Relaxed structures from a DFT study of these cases:
- a 2-atom Co cluster on bare monoclinic WO3(001)
- a single Co adatom on bare monoclinic WO3(001)
- a 3-atom Co cluster on bare monoclinic WO3(001)
- a 4-atom Co cluster on bare monoclinic WO3(001)
- a 5-atom Co cluster on bare monoclinic WO3(001)
- a 6-atom Co cluster on bare monoclinic WO3(001)

They can include metastable forms and reference structures, such as a clean host or a free molecule. Learned potentials proposed many of the starting structures, and made any amorphous part.

A slab (Co3O96W32, net moment 7 μB), relaxed in r2SCAN+rVV10 with the first 64 atoms held:
131
Lattice="10.4162 0 0 -0.0416 10.4161 0 0 0 34.3" pbc="T T F"
O 4.424 1.112 2
O 9.318 1.441 2.007
O 9.612 6.32 2
O 4.089 6.649 2.007
W 4.149 1.048 3.661
W 9.276 1.123 3.662
O 8.126 4.812 3.746
O 2.88 4.854 3.699
W 4.048 6.331 3.662
W 9.336 6.256 3.661
O 2.897 10.02 3.746
O 8.067 10.062 3.699
O 2.665 2.281 3.782
O 5.56 5.126 3.781
O 7.852 7.489 3.782
O 0.332 10.335 3.781
O 7.857 2.3 4.171
O 0.109 2.528 4.24
O 5.28 2.56 4.194
O 0.368 5.108 4.168
O 2.628 7.508 4.171
O 5.297 7.736 4.24
O 0.051 7.768 4.194
O 5.555 10.316 4.168
W 1.564 3.659 4.407
W 6.673 3.763 4.408
W 6.751 8.867 4.407
W 1.444 8.971 4.408
O 9.296 0.739 5.964
O 3.805 1.02 5.976
O 4.067 5.947 5.964
O 8.992 6.228 5.976
O 1.916 3.687 6.095
O 6.723 4.072 6.104
O 7.103 8.895 6.095
O 1.494 9.28 6.104
W 4.214 0.994 7.665
W 9.344 1.102 7.664
O 0.459 2.131 7.727
O 5.624 2.179 7.666
O 8.207 2.538 7.728
O 0.05 4.708 7.725
W 9.402 6.202 7.665
W 4.115 6.31 7.664
O 5.646 7.339 7.727
O 0.395 7.387 7.666
O 2.978 7.746 7.728
O 5.237 9.916 7.725
O 3.039 2.491 8.233
O 5.211 4.751 8.222
O 2.626 5.152 8.223
O 8.226 7.699 8.233
O -0.018 9.959 8.222
O 7.813 10.36 8.223
W 1.601 3.622 8.293
W 6.707 3.694 8.293
O 7.883 5.107 8.284
W 6.788 8.83 8.293
W 1.478 8.902 8.293
O 2.654 10.315 8.284
O 4.554 1.029 9.857
O 9.432 1.367 9.868
O 9.741 6.237 9.857
O 4.203 6.575 9.868
O 6.744 3.236 9.975
O 1.198 3.59 9.99
O 1.505 8.469 9.985
O 6.403 8.814 9.997
W 9.475 0.933 11.549
W 4.139 0.993 11.547
O 3.04 4.723 11.522
W 4.249 6.102 11.544
W 9.319 6.193 11.545
O 2.725 2.151 11.619
O 8.318 4.66 11.594
O 5.762 5.07 11.576
O 7.918 7.359 11.591
O 3.082 9.892 11.603
O 8.268 9.94 11.596
O 0.513 10.306 11.633
O 7.974 2.078 12.112
O 5.298 2.489 12.121
O 0.485 5.133 12.126
O 2.758 7.32 12.132
O 0.073 7.692 12.125
O 5.669 10.335 12.122
O 0.126 2.458 12.162
W 6.825 3.496 12.175
W 1.53 3.634 12.184
O 5.349 7.641 12.185
W 1.587 8.713 12.166
W 6.725 8.843 12.175
O 4.254 5.652 13.587
O 3.81 0.943 13.738
O 8.955 6.118 13.686
O 9.522 0.662 13.881
O 1.893 3.574 13.899
O 6.908 3.812 13.893
O 7.181 8.851 13.871
O 1.597 9.151 13.869
O 3.142 7.638 15.234
W 4.269 6.161 15.252
O 5.745 7.297 15.325
W 4.162 0.948 15.425
W 9.354 6.154 15.366
O 0.396 7.331 15.404
W 9.52 0.827 15.594
O 5.64 2.101 15.63
O 5.391 9.961 15.614
O 0.142 4.746 15.685
O 5.367 4.72 15.898
O 2.77 5.165 15.869
O 0.458 2.106 15.998
O 8.288 2.261 15.97
W 1.679 8.645 16.002
O 3.085 2.379 16.079
W 6.873 3.472 16.147
O 8.04 4.947 16.063
O 8.274 7.516 16.09
W 6.787 8.735 16.052
W 1.61 3.599 16.159
O 0.224 9.878 16.207
O 2.866 10.148 16.151
O 8.036 10.141 16.176
O 1.926 7.841 17.54
O 6.228 8.459 17.712
O 1.667 4.017 17.848
Co 2.852 5.932 17.8
O 6.538 3.494 17.874
Co 5.111 4.972 17.856
Co 4.888 7.139 18.166

A slab (Co3O96W32, net moment 7.1 μB), relaxed in r2SCAN+rVV10 with the first 64 atoms held:
131
Lattice="10.4162 0 0 -0.0416 10.4161 0 0 0 34.3" pbc="T T F"
O 4.424 1.112 2
O 9.318 1.441 2.007
O 9.612 6.32 2
O 4.089 6.649 2.007
W 4.149 1.048 3.661
W 9.276 1.123 3.662
O 8.126 4.812 3.746
O 2.88 4.854 3.699
W 4.048 6.331 3.662
W 9.336 6.256 3.661
O 2.897 10.02 3.746
O 8.067 10.062 3.699
O 2.665 2.281 3.782
O 5.56 5.126 3.781
O 7.852 7.489 3.782
O 0.332 10.335 3.781
O 7.857 2.3 4.171
O 0.109 2.528 4.24
O 5.28 2.56 4.194
O 0.368 5.108 4.168
O 2.628 7.508 4.171
O 5.297 7.736 4.24
O 0.051 7.768 4.194
O 5.555 10.316 4.168
W 1.564 3.659 4.407
W 6.673 3.763 4.408
W 6.751 8.867 4.407
W 1.444 8.971 4.408
O 9.296 0.739 5.964
O 3.805 1.02 5.976
O 4.067 5.947 5.964
O 8.992 6.228 5.976
O 1.916 3.687 6.095
O 6.723 4.072 6.104
O 7.103 8.895 6.095
O 1.494 9.28 6.104
W 4.214 0.994 7.665
W 9.344 1.102 7.664
O 0.459 2.131 7.727
O 5.624 2.179 7.666
O 8.207 2.538 7.728
O 0.05 4.708 7.725
W 9.402 6.202 7.665
W 4.115 6.31 7.664
O 5.646 7.339 7.727
O 0.395 7.387 7.666
O 2.978 7.746 7.728
O 5.237 9.916 7.725
O 3.039 2.491 8.233
O 5.211 4.751 8.222
O 2.626 5.152 8.223
O 8.226 7.699 8.233
O -0.018 9.959 8.222
O 7.813 10.36 8.223
W 1.601 3.622 8.293
W 6.707 3.694 8.293
O 7.883 5.107 8.284
W 6.788 8.83 8.293
W 1.478 8.902 8.293
O 2.654 10.315 8.284
O 4.554 1.029 9.857
O 9.432 1.367 9.868
O 9.741 6.237 9.857
O 4.203 6.575 9.868
O 6.738 3.241 9.976
O 1.195 3.584 9.988
O 1.504 8.467 9.985
O 6.4 8.807 9.997
W 9.47 0.925 11.548
W 4.138 0.987 11.546
O 3.042 4.72 11.507
W 4.239 6.098 11.543
W 9.32 6.186 11.544
O 2.728 2.149 11.619
O 8.316 4.659 11.588
O 5.761 5.076 11.595
O 7.919 7.356 11.596
O 3.085 9.886 11.597
O 8.266 9.936 11.585
O 0.518 10.308 11.627
O 7.975 2.082 12.105
O 5.298 2.488 12.124
O 0.49 5.136 12.113
O 2.756 7.318 12.13
O 0.07 7.695 12.125
O 5.674 10.334 12.116
O 0.129 2.454 12.178
W 6.821 3.496 12.176
W 1.528 3.63 12.185
O 5.341 7.639 12.193
W 1.582 8.713 12.162
W 6.719 8.832 12.173
O 4.218 5.639 13.607
O 3.817 0.934 13.731
O 8.974 6.099 13.687
O 9.495 0.635 13.847
O 1.92 3.61 13.889
O 6.91 3.811 13.895
O 7.173 8.84 13.87
O 1.599 9.154 13.866
O 3.118 7.618 15.232
W 4.257 6.149 15.269
W 4.168 0.948 15.418
W 9.362 6.148 15.369
O 0.391 7.34 15.404
O 5.72 7.297 15.358
W 9.521 0.826 15.558
O 5.652 2.096 15.609
O 5.394 9.956 15.625
O 0.16 4.758 15.716
O 0.468 2.098 15.89
O 5.371 4.719 15.908
O 8.298 2.255 15.966
O 2.783 5.169 16.005
W 1.674 8.654 15.994
O 3.097 2.37 16.07
W 6.88 3.464 16.14
O 8.048 4.935 16.058
O 8.269 7.503 16.075
W 6.794 8.74 16.051
O 2.869 10.145 16.136
W 1.61 3.581 16.185
O 0.224 9.888 16.193
O 8.042 10.137 16.153
O 1.917 7.876 17.552
O 6.297 8.498 17.736
Co 2.94 6.101 17.844
O 6.541 3.483 17.866
O 1.572 3.824 17.882
Co 5.136 4.986 17.87
Co 5.003 7.173 18.212

A slab (Co3O96W32, net moment 7.1 μB), relaxed in r2SCAN+rVV10 with the first 64 atoms held:
131
Lattice="10.4162 0 0 -0.0416 10.4161 0 0 0 34.3" pbc="T T F"
O 4.424 1.112 2
O 9.318 1.441 2.007
O 9.612 6.32 2
O 4.089 6.649 2.007
W 4.149 1.048 3.661
W 9.276 1.123 3.662
O 8.126 4.812 3.746
O 2.88 4.854 3.699
W 4.048 6.331 3.662
W 9.336 6.256 3.661
O 2.897 10.02 3.746
O 8.067 10.062 3.699
O 2.665 2.281 3.782
O 5.56 5.126 3.781
O 7.852 7.489 3.782
O 0.332 10.335 3.781
O 7.857 2.3 4.171
O 0.109 2.528 4.24
O 5.28 2.56 4.194
O 0.368 5.108 4.168
O 2.628 7.508 4.171
O 5.297 7.736 4.24
O 0.051 7.768 4.194
O 5.555 10.316 4.168
W 1.564 3.659 4.407
W 6.673 3.763 4.408
W 6.751 8.867 4.407
W 1.444 8.971 4.408
O 9.296 0.739 5.964
O 3.805 1.02 5.976
O 4.067 5.947 5.964
O 8.992 6.228 5.976
O 1.916 3.687 6.095
O 6.723 4.072 6.104
O 7.103 8.895 6.095
O 1.494 9.28 6.104
W 4.214 0.994 7.665
W 9.344 1.102 7.664
O 0.459 2.131 7.727
O 5.624 2.179 7.666
O 8.207 2.538 7.728
O 0.05 4.708 7.725
W 9.402 6.202 7.665
W 4.115 6.31 7.664
O 5.646 7.339 7.727
O 0.395 7.387 7.666
O 2.978 7.746 7.728
O 5.237 9.916 7.725
O 3.039 2.491 8.233
O 5.211 4.751 8.222
O 2.626 5.152 8.223
O 8.226 7.699 8.233
O -0.018 9.959 8.222
O 7.813 10.36 8.223
W 1.601 3.622 8.293
W 6.707 3.694 8.293
O 7.883 5.107 8.284
W 6.788 8.83 8.293
W 1.478 8.902 8.293
O 2.654 10.315 8.284
O 4.554 1.029 9.857
O 9.432 1.367 9.868
O 9.741 6.237 9.857
O 4.203 6.575 9.868
O 6.737 3.253 9.983
O 1.22 3.604 9.996
O 1.508 8.447 9.976
O 6.388 8.796 9.989
W 9.481 0.896 11.547
W 4.132 0.976 11.544
W 4.252 6.13 11.547
W 9.326 6.193 11.547
O 8.245 9.929 11.532
O 2.728 2.143 11.608
O 3.086 4.718 11.601
O 8.326 4.672 11.595
O 5.759 5.103 11.6
O 7.918 7.354 11.619
O 3.094 9.863 11.58
O 0.542 10.293 11.592
O 7.98 2.109 12.134
O 5.296 2.493 12.12
O 0.503 5.137 12.119
O 2.746 7.287 12.096
O 0.068 7.704 12.124
O 5.683 10.349 12.11
O 0.146 2.447 12.167
W 6.811 3.501 12.153
W 1.535 3.628 12.187
O 5.319 7.663 12.175
W 1.596 8.698 12.169
W 6.721 8.843 12.183
O 9.499 0.498 13.634
O 3.798 0.885 13.69
O 9.019 6.135 13.73
O 4.272 5.824 13.798
O 1.937 3.593 13.897
O 6.817 3.963 13.853
O 7.12 8.834 13.882
O 1.703 9.024 13.884
O 8.328 2.415 15.184
W 9.438 0.932 15.324
W 4.173 0.943 15.374
O 5.619 2.134 15.406
W 9.366 6.164 15.418
W 4.318 6.057 15.503
O 0.462 7.278 15.586
O 0.474 2.083 15.674
O 0.214 4.745 15.67
O 5.335 9.964 15.738
O 5.696 7.296 15.778
O 3.116 7.496 15.915
O 0.125 9.871 15.866
W 6.899 3.463 15.968
O 3.089 2.322 16.067
W 1.649 3.593 16.119
O 8.099 4.948 16.118
O 2.879 4.978 16.124
O 8.317 7.594 16.062
W 1.663 8.666 16.118
O 2.799 10.168 16.06
O 7.931 10.384 16.055
O 5.457 4.697 16.169
W 6.793 8.781 16.191
O 7.167 2.701 17.532
Co 8.289 1.057 17.841
O 1.337 8.671 17.845
Co 10.357 10.205 17.796
Co 0.062 2.025 17.863
O 1.307 3.486 17.858
O 6.686 8.889 17.886

A slab (Co3O96W32, net moment 7.1 μB), relaxed in r2SCAN+rVV10 with the first 64 atoms held:
131
Lattice="10.4162 0 0 -0.0416 10.4161 0 0 0 34.3" pbc="T T F"
O 4.424 1.112 2
O 9.318 1.441 2.007
O 9.612 6.32 2
O 4.089 6.649 2.007
W 4.149 1.048 3.661
W 9.276 1.123 3.662
O 8.126 4.812 3.746
O 2.88 4.854 3.699
W 4.048 6.331 3.662
W 9.336 6.256 3.661
O 2.897 10.02 3.746
O 8.067 10.062 3.699
O 2.665 2.281 3.782
O 5.56 5.126 3.781
O 7.852 7.489 3.782
O 0.332 10.335 3.781
O 7.857 2.3 4.171
O 0.109 2.528 4.24
O 5.28 2.56 4.194
O 0.368 5.108 4.168
O 2.628 7.508 4.171
O 5.297 7.736 4.24
O 0.051 7.768 4.194
O 5.555 10.316 4.168
W 1.564 3.659 4.407
W 6.673 3.763 4.408
W 6.751 8.867 4.407
W 1.444 8.971 4.408
O 9.296 0.739 5.964
O 3.805 1.02 5.976
O 4.067 5.947 5.964
O 8.992 6.228 5.976
O 1.916 3.687 6.095
O 6.723 4.072 6.104
O 7.103 8.895 6.095
O 1.494 9.28 6.104
W 4.214 0.994 7.665
W 9.344 1.102 7.664
O 0.459 2.131 7.727
O 5.624 2.179 7.666
O 8.207 2.538 7.728
O 0.05 4.708 7.725
W 9.402 6.202 7.665
W 4.115 6.31 7.664
O 5.646 7.339 7.727
O 0.395 7.387 7.666
O 2.978 7.746 7.728
O 5.237 9.916 7.725
O 3.039 2.491 8.233
O 5.211 4.751 8.222
O 2.626 5.152 8.223
O 8.226 7.699 8.233
O -0.018 9.959 8.222
O 7.813 10.36 8.223
W 1.601 3.622 8.293
W 6.707 3.694 8.293
O 7.883 5.107 8.284
W 6.788 8.83 8.293
W 1.478 8.902 8.293
O 2.654 10.315 8.284
O 4.554 1.029 9.857
O 9.432 1.367 9.868
O 9.741 6.237 9.857
O 4.203 6.575 9.868
O 6.734 3.243 9.978
O 1.194 3.596 9.989
O 1.515 8.467 9.985
O 6.4 8.799 9.997
W 9.474 0.909 11.547
W 4.136 0.998 11.545
O 3.063 4.722 11.533
W 4.244 6.112 11.542
W 9.327 6.187 11.545
O 2.719 2.139 11.574
O 8.325 4.66 11.574
O 5.756 5.092 11.595
O 7.918 7.348 11.636
O 3.093 9.879 11.634
O 8.255 9.921 11.57
O 0.528 10.295 11.62
O 7.976 2.082 12.122
O 5.291 2.494 12.131
O 0.494 5.135 12.129
O 2.751 7.301 12.142
O 0.072 7.697 12.125
O 5.68 10.345 12.114
O 0.133 2.442 12.184
W 6.827 3.501 12.165
W 1.532 3.625 12.168
O 5.322 7.653 12.181
W 1.592 8.708 12.192
W 6.71 8.84 12.186
O 9.479 0.526 13.703
O 3.799 0.955 13.72
O 4.256 5.697 13.706
O 9.004 6.088 13.702
O 2.004 3.58 13.843
O 6.903 3.916 13.854
O 7.072 8.838 13.906
O 1.611 9.069 13.914
W 9.481 0.93 15.379
W 4.163 1.032 15.404
W 4.236 6.024 15.398
W 9.354 6.077 15.389
O 5.474 2.33 15.523
O 0.35 4.901 15.538
O 0.349 2.229 15.551
O 8.152 2.175 15.617
O 2.885 7.379 15.598
O 0.189 7.502 15.74
O 5.427 7.479 15.665
O 5.479 10.162 15.77
O 8.06 7.401 15.992
O 2.98 4.872 16.134
O 5.562 4.919 16.092
W 1.725 8.715 16.136
W 6.672 8.775 16.131
O 2.984 10.05 16.093
O 8.169 10.068 16.124
O 2.938 2.197 16.168
W 6.841 3.503 16.174
W 1.598 3.568 16.181
O 8.25 4.814 16.152
O 0.284 10.091 16.161
Co 9.389 8.674 16.92
O 6.803 3.147 17.826
O 1.205 3.607 17.824
O 1.709 8.386 17.869
O 6.559 8.731 17.888
Co 0.06 8.184 18.884
Co 8.211 8.582 18.931

A slab (Co3O96W32, net moment 7.1 μB), relaxed in r2SCAN+rVV10 with the first 64 atoms held:
131
Lattice="10.4162 0 0 -0.0416 10.4161 0 0 0 34.3" pbc="T T F"
O 4.424 1.112 2
O 9.318 1.441 2.007
O 9.612 6.32 2
O 4.089 6.649 2.007
W 4.149 1.048 3.661
W 9.276 1.123 3.662
O 8.126 4.812 3.746
O 2.88 4.854 3.699
W 4.048 6.331 3.662
W 9.336 6.256 3.661
O 2.897 10.02 3.746
O 8.067 10.062 3.699
O 2.665 2.281 3.782
O 5.56 5.126 3.781
O 7.852 7.489 3.782
O 0.332 10.335 3.781
O 7.857 2.3 4.171
O 0.109 2.528 4.24
O 5.28 2.56 4.194
O 0.368 5.108 4.168
O 2.628 7.508 4.171
O 5.297 7.736 4.24
O 0.051 7.768 4.194
O 5.555 10.316 4.168
W 1.564 3.659 4.407
W 6.673 3.763 4.408
W 6.751 8.867 4.407
W 1.444 8.971 4.408
O 9.296 0.739 5.964
O 3.805 1.02 5.976
O 4.067 5.947 5.964
O 8.992 6.228 5.976
O 1.916 3.687 6.095
O 6.723 4.072 6.104
O 7.103 8.895 6.095
O 1.494 9.28 6.104
W 4.214 0.994 7.665
W 9.344 1.102 7.664
O 0.459 2.131 7.727
O 5.624 2.179 7.666
O 8.207 2.538 7.728
O 0.05 4.708 7.725
W 9.402 6.202 7.665
W 4.115 6.31 7.664
O 5.646 7.339 7.727
O 0.395 7.387 7.666
O 2.978 7.746 7.728
O 5.237 9.916 7.725
O 3.039 2.491 8.233
O 5.211 4.751 8.222
O 2.626 5.152 8.223
O 8.226 7.699 8.233
O -0.018 9.959 8.222
O 7.813 10.36 8.223
W 1.601 3.622 8.293
W 6.707 3.694 8.293
O 7.883 5.107 8.284
W 6.788 8.83 8.293
W 1.478 8.902 8.293
O 2.654 10.315 8.284
O 4.554 1.029 9.857
O 9.432 1.367 9.868
O 9.741 6.237 9.857
O 4.203 6.575 9.868
O 6.729 3.238 9.976
O 1.211 3.594 9.993
O 1.515 8.457 9.983
O 6.41 8.8 9.997
W 9.483 0.909 11.545
W 4.144 0.985 11.548
O 8.323 4.649 11.549
W 4.254 6.118 11.545
W 9.322 6.174 11.544
O 2.728 2.128 11.609
O 3.073 4.721 11.56
O 5.758 5.089 11.592
O 7.919 7.343 11.64
O 3.104 9.87 11.617
O 8.264 9.916 11.584
O 0.535 10.29 11.589
O 7.977 2.078 12.121
O 5.291 2.488 12.137
O 0.492 5.13 12.124
O 2.752 7.297 12.141
O 0.072 7.69 12.137
O 5.693 10.342 12.114
O 0.138 2.442 12.171
W 6.825 3.493 12.162
W 1.54 3.626 12.176
O 5.326 7.658 12.172
W 1.59 8.702 12.17
W 6.724 8.838 12.201
O 9.515 0.543 13.684
O 4.301 5.746 13.726
O 8.96 6.029 13.684
O 3.845 0.892 13.754
O 6.897 3.913 13.848
O 1.982 3.587 13.858
O 7.072 8.82 13.923
O 1.625 9.114 13.88
W 9.509 0.926 15.365
W 4.191 1.001 15.441
W 4.271 6.021 15.427
W 9.363 6.072 15.358
O 0.336 7.368 15.419
O 5.614 2.162 15.502
O 0.472 2.127 15.626
O 8.286 2.297 15.591
O 0.251 4.78 15.63
O 3.015 7.503 15.583
O 5.594 7.395 15.799
O 8.277 7.494 16.034
O 5.396 10.018 15.954
O 8.083 10.207 16.046
O 3.076 2.279 16.142
O 5.469 4.775 16.072
O 2.897 4.976 16.087
W 1.493 8.684 16.054
O 0.172 9.989 16.104
W 6.888 3.479 16.164
W 1.611 3.56 16.199
O 8.14 4.917 16.159
W 6.951 8.767 16.207
O 2.867 10.088 16.151
Co 4.187 8.63 16.785
O 6.849 3.112 17.813
O 1.423 8.216 17.757
O 1.319 3.576 17.862
O 6.86 8.742 17.966
Co 3.053 7.886 18.708
Co 5.21 8.441 18.885

A slab (Co3O96W32, net moment 7.3 μB), relaxed in r2SCAN+rVV10 with the first 64 atoms held:
131
Lattice="10.4162 0 0 -0.0416 10.4161 0 0 0 34.3" pbc="T T F"
O 4.424 1.112 2
O 9.318 1.441 2.007
O 9.612 6.32 2
O 4.089 6.649 2.007
W 4.149 1.048 3.661
W 9.276 1.123 3.662
O 8.126 4.812 3.746
O 2.88 4.854 3.699
W 4.048 6.331 3.662
W 9.336 6.256 3.661
O 2.897 10.02 3.746
O 8.067 10.062 3.699
O 2.665 2.281 3.782
O 5.56 5.126 3.781
O 7.852 7.489 3.782
O 0.332 10.335 3.781
O 7.857 2.3 4.171
O 0.109 2.528 4.24
O 5.28 2.56 4.194
O 0.368 5.108 4.168
O 2.628 7.508 4.171
O 5.297 7.736 4.24
O 0.051 7.768 4.194
O 5.555 10.316 4.168
W 1.564 3.659 4.407
W 6.673 3.763 4.408
W 6.751 8.867 4.407
W 1.444 8.971 4.408
O 9.296 0.739 5.964
O 3.805 1.02 5.976
O 4.067 5.947 5.964
O 8.992 6.228 5.976
O 1.916 3.687 6.095
O 6.723 4.072 6.104
O 7.103 8.895 6.095
O 1.494 9.28 6.104
W 4.214 0.994 7.665
W 9.344 1.102 7.664
O 0.459 2.131 7.727
O 5.624 2.179 7.666
O 8.207 2.538 7.728
O 0.05 4.708 7.725
W 9.402 6.202 7.665
W 4.115 6.31 7.664
O 5.646 7.339 7.727
O 0.395 7.387 7.666
O 2.978 7.746 7.728
O 5.237 9.916 7.725
O 3.039 2.491 8.233
O 5.211 4.751 8.222
O 2.626 5.152 8.223
O 8.226 7.699 8.233
O -0.018 9.959 8.222
O 7.813 10.36 8.223
W 1.601 3.622 8.293
W 6.707 3.694 8.293
O 7.883 5.107 8.284
W 6.788 8.83 8.293
W 1.478 8.902 8.293
O 2.654 10.315 8.284
O 4.554 1.029 9.857
O 9.432 1.367 9.868
O 9.741 6.237 9.857
O 4.203 6.575 9.868
O 6.753 3.25 9.988
O 1.209 3.592 10.001
O 1.512 8.48 9.997
O 6.413 8.818 10.009
W 4.181 1.018 11.548
W 9.366 6.219 11.547
W 9.472 0.988 11.552
O 2.72 2.141 11.636
O 3.025 4.734 11.558
O 8.302 4.68 11.643
O 5.725 5.046 11.602
W 4.248 6.163 11.551
O 7.911 7.354 11.605
O 3.067 9.903 11.644
O 8.251 9.953 11.634
O 0.473 10.28 11.657
O 7.964 2.079 12.12
O 5.307 2.474 12.112
O 0.451 5.103 12.138
O 2.745 7.316 12.131
O 0.082 7.681 12.116
W 1.605 8.759 12.147
O 5.636 10.3 12.135
O 0.132 2.446 12.158
W 6.839 3.544 12.165
W 1.574 3.641 12.17
O 5.351 7.63 12.181
W 6.769 8.845 12.155
O 4.242 5.636 13.6
O 8.932 6.154 13.706
O 3.789 0.965 13.758
O 9.533 0.66 13.918
O 1.886 3.571 13.916
O 6.885 3.807 13.917
O 7.182 8.843 13.888
O 1.593 9.143 13.889
W 4.279 6.159 15.248
O 3.208 7.685 15.217
O 5.789 7.244 15.31
W 4.16 0.968 15.43
W 9.356 6.181 15.368
O 0.427 7.303 15.399
W 9.529 0.82 15.618
O 5.655 2.071 15.644
O 0.109 4.724 15.647
O 5.38 9.941 15.561
O 2.732 5.218 15.844
O 8.305 2.289 15.949
O 5.322 4.693 15.909
O 0.466 2.098 16.038
W 1.706 8.658 15.951
W 6.784 8.754 15.985
O 3.1 2.414 16.058
W 6.892 3.484 16.098
W 1.6 3.611 16.101
O 8.02 4.978 16.068
O 8.313 7.556 16.086
O 0.229 9.86 16.204
O 2.869 10.172 16.175
O 8.023 10.164 16.201
O 1.955 7.825 17.483
O 6.193 8.439 17.633
O 6.536 3.499 17.825
O 1.674 4.054 17.788
Co 2.835 5.947 17.777
Co 5.096 4.966 17.87
Co 4.879 7.128 18.146

A slab (Co3O96W32, net moment 7.4 μB), relaxed in r2SCAN+rVV10 with the first 64 atoms held:
131
Lattice="10.4162 0 0 -0.0416 10.4161 0 0 0 34.3" pbc="T T F"
O 4.424 1.112 2
O 9.318 1.441 2.007
O 9.612 6.32 2
O 4.089 6.649 2.007
W 4.149 1.048 3.661
W 9.276 1.123 3.662
O 8.126 4.812 3.746
O 2.88 4.854 3.699
W 4.048 6.331 3.662
W 9.336 6.256 3.661
O 2.897 10.02 3.746
O 8.067 10.062 3.699
O 2.665 2.281 3.782
O 5.56 5.126 3.781
O 7.852 7.489 3.782
O 0.332 10.335 3.781
O 7.857 2.3 4.171
O 0.109 2.528 4.24
O 5.28 2.56 4.194
O 0.368 5.108 4.168
O 2.628 7.508 4.171
O 5.297 7.736 4.24
O 0.051 7.768 4.194
O 5.555 10.316 4.168
W 1.564 3.659 4.407
W 6.673 3.763 4.408
W 6.751 8.867 4.407
W 1.444 8.971 4.408
O 9.296 0.739 5.964
O 3.805 1.02 5.976
O 4.067 5.947 5.964
O 8.992 6.228 5.976
O 1.916 3.687 6.095
O 6.723 4.072 6.104
O 7.103 8.895 6.095
O 1.494 9.28 6.104
W 4.214 0.994 7.665
W 9.344 1.102 7.664
O 0.459 2.131 7.727
O 5.624 2.179 7.666
O 8.207 2.538 7.728
O 0.05 4.708 7.725
W 9.402 6.202 7.665
W 4.115 6.31 7.664
O 5.646 7.339 7.727
O 0.395 7.387 7.666
O 2.978 7.746 7.728
O 5.237 9.916 7.725
O 3.039 2.491 8.233
O 5.211 4.751 8.222
O 2.626 5.152 8.223
O 8.226 7.699 8.233
O -0.018 9.959 8.222
O 7.813 10.36 8.223
W 1.601 3.622 8.293
W 6.707 3.694 8.293
O 7.883 5.107 8.284
W 6.788 8.83 8.293
W 1.478 8.902 8.293
O 2.654 10.315 8.284
O 4.554 1.029 9.857
O 9.432 1.367 9.868
O 9.741 6.237 9.857
O 4.203 6.575 9.868
O 6.753 3.25 9.988
O 1.207 3.593 10.001
O 1.513 8.479 9.997
O 6.412 8.819 10.009
W 4.182 1.016 11.549
W 9.366 6.218 11.547
W 9.47 0.987 11.552
O 2.723 2.144 11.637
O 3.019 4.738 11.558
O 8.298 4.682 11.642
O 5.721 5.043 11.603
W 4.246 6.163 11.55
O 7.914 7.356 11.603
O 3.062 9.907 11.642
O 8.245 9.957 11.633
O 0.471 10.279 11.658
O 7.967 2.083 12.12
O 5.309 2.471 12.113
O 0.449 5.099 12.138
O 2.748 7.319 12.13
O 0.083 7.677 12.117
W 1.603 8.76 12.148
O 5.633 10.297 12.133
O 0.134 2.442 12.16
W 6.838 3.545 12.166
W 1.575 3.639 12.17
O 5.35 7.628 12.18
W 6.768 8.843 12.156
O 4.239 5.635 13.601
O 8.929 6.156 13.707
O 3.787 0.964 13.759
O 9.531 0.656 13.919
O 1.89 3.574 13.916
O 6.883 3.809 13.918
O 7.181 8.842 13.887
O 1.591 9.144 13.889
W 4.278 6.159 15.248
O 3.212 7.688 15.22
O 5.79 7.24 15.315
W 4.158 0.967 15.43
W 9.354 6.18 15.368
O 0.428 7.299 15.401
W 9.529 0.82 15.619
O 5.658 2.067 15.643
O 0.106 4.72 15.644
O 5.376 9.936 15.563
O 2.73 5.224 15.848
O 8.309 2.293 15.946
O 5.318 4.691 15.91
O 0.47 2.095 16.035
W 1.705 8.656 15.952
W 6.783 8.754 15.987
O 3.102 2.417 16.057
W 6.891 3.482 16.096
W 1.6 3.612 16.099
O 8.016 4.981 16.07
O 8.315 7.559 16.085
O 0.226 9.857 16.206
O 2.866 10.174 16.174
O 8.019 10.168 16.203
O 1.956 7.827 17.484
O 6.195 8.437 17.636
O 6.54 3.497 17.823
O 1.672 4.051 17.786
Co 2.844 5.948 17.785
Co 5.096 4.958 17.872
Co 4.89 7.124 18.156
